DFT results

At the WC level, V2ScLuO8 in I-4 shows an energy of mixing from LuVO4 and ScVO4 in the I41/a structure of 5.486 meV/atom.